Mn2 Rh3 Sb1 in P-3m1, #164 by r2SCAN -> shear modulus G 78.8 GPa, modulus of elasticity 207 GPa, Poisson's ratio ν 0.31, density ρ 9.98 g/cm^3, bulk modulus of elasticity 187 GPa, universal anisotropy index (5G_V/GR + KV/KR − 6) 0.70
Au6 La2 Zn1 in P-3m1, #164 by r2SCAN -> L* 83, CIE a* -2, b* coordinate in CIELAB colour space 9, C*ab 9
Ca3CuGe3 in C2/m by r2SCAN -> L* 72, CIE a* -2, b* coordinate in CIELAB colour space -3, C*ab 4
Ge3 Mo1 V12 in Pmmm, #47 by r2SCAN -> unscreened plasma frequency 2.22 eV, Fermi velocity vF (rms) 1.60 ×10⁵ m/s, figure of merit ρ0λ 17.4 ×10⁻¹⁶ Ω m², ħω_p,min 2.07 eV, highest plasma frequency ωp in any direction 2.43 eV, resistivity–mean free path product along the best axis 15.7 ×10⁻¹⁶ Ω m²
Ni9 Si2 Sn1 in P4/mmm, #123 by r2SCAN -> enthalpy of formation -0.32 eV atom⁻¹
indium titanate (In₂TiO₅) in Pnma, #62 by r2SCAN -> VB1–VB2 splitting 0.00 eV
F8 Pb1 Sr2 in Cm, #8 by r2SCAN -> m* of holes at 11° from the normal to (100) 11 m_0, effective hole mass parallel to b 12 m_0, hole effective mass mh* at 11° from [001] 34 m_0
Sr2MgIr4Ge3 in P-4m2 by r2SCAN -> 400–700 nm absorption cross section per volume of a sphere in water in the small-particle limit 17 μm²/μm³, 700–1350 nm absorption cross section per volume of a sphere in water in the small-particle limit 5.3 μm²/μm³